When Re at the Σ5 symmetric tilt grain boundary with [001] tilt axis and (210) GB plane in bcc W (substituting for W 0.3 Å from the boundary plane, one solute atom per 0.90 nm²) is calculated with r2SCAN (remark: this method missed its lab check), the impurity segregation energy with respect to the substitutional position in bulk W (negative = attractive) is -0.57 eV.